DFT results

compound & case & functional & remark & σ_peak of the O K-edge absorption (single peak) [Mb] \\
\hline
low-density amorphous InGaZnO4 (5.24 g/cm³) & mean spectrum of 8 random O atoms, no defects, quench #4, broadening = 1 eV, energy calibrated to expt. ZnO peak & r2SCAN with a full core hole & not checked against measurements; a learned potential made the glass & 0.97 \\